With r²SCAN on HSE06 geometries, we obtain for interstitial Mn in diamond cubic Si [Fd-3m] (charge +1, spin 2, about C3v symmetry, nucleus: Si with 4 Si at 2.35 to 2.43 Å and 1 Mn at 2.40 Å, 2.4 Å from the atom with the most spin) a site spin magnetisation (Voronoi-cell integration) of 0.058 electrons.

With r²SCAN on HSE06 geometries, we obtain for a Mg substitutional on Si in 4H-SiC (4H polytype, charge +1, spin 3/2, on the quasi-cubic site of Si, about C3v symmetry, nucleus: C with 4 Si at 1.88 to 1.90 Å, 2.91 Å from the atom with the most spin, mean of 6 alike) a site spin magnetisation (Voronoi-cell integration) of 0.070 electrons.

Calculations on an In substitutional on Hf neighboring an O vacancy defect in monoclinic HfO₂ [P2₁/c] (charge -2, spin 1/2, on the O site with 3 Hf at a mean 2.08 Å, about C1 symmetry, nucleus: Hf with 7 O at 2.04 to 2.26 Å, 3.57 Å from the atom with the most spin) with DD-PBE0 on HSE06 geometries yield a site spin magnetisation (Voronoi-cell integration) of 0.009 electrons.